{"formula": "a-SiO2 (4.1 OH/nm²)", "case": "reaction Al(iBu)3 → AlC8H18* + C4H9* (Al(iBu)3 = triisobutylaluminium), 1.45 nm² cell, gas at 10 Pa", "xc": "transition-state theory on rev-vdW-DF2//r²SCAN+rVV10", "remark": "this method missed its lab check on sticking probabilities; one patch of a glass that a learned potential made; the product can fall back, so it assumes a further step that takes 1 s; the slab has a lower form; with estimated vibrations", "log10 of the net turnover frequency in s⁻¹ at 150 °C, neglecting competing reactions": -2.6, "log10 of the net turnover frequency in s⁻¹ at 250 °C, neglecting competing reactions": -2.8, "log10 of the net turnover frequency in s⁻¹ at 350 °C, neglecting competing reactions": -3.0, "log10 of the net turnover frequency in s⁻¹ at 450 °C, neglecting competing reactions": -3.9}
{"formula": "hydroxylated bixbyite Y2O3(111) (3.1 bridging OH nm⁻²)", "case": "reaction OH* + MeSO3H → O3SMe* + H2O (surface group's replacement), 1.94 nm² cell", "xc": "r²SCAN+rVV10", "remark": "the saddle covers only a later part of the step; the saddle may be that of another motion", "ZPE correction to the activation barrier, measured from the start of the path [eV]": -0.01, "zero-point vibrational energy (ZPVE) correction to the TS energy, relative to the separated reactants [eV]": 0.04}
{"formula": "hydroxylated α-Al2O3(0001) (15.3 bridging OH/nm²)", "case": "intact adsorbed BrF3, coverage 0.73 per nm²", "xc": "r²SCAN on r²SCAN+rVV10 geometries", "adsorbate-induced vacuum level shift relative to the adsorbate-free surface [eV]": 1.00}
{"formula": "MoO2Cl2 adsorbed on the clean, buckled-dimer Si(100)-p(2×2) surface", "case": "coverage 0.85 per nm², reacted: split into MoO2Cl (on Si) and Cl (on Si), 1 Mo-Cl bond opened", "xc": "ωB97M-V//r²SCAN+rVV10", "remark": "the same calculation in r2SCAN+rVV10 missed its lab check; other products may be lower", "reactive adsorption energy E_ads vs. gas-phase adsorbate (more negative = stronger binding) [eV]": -4.86}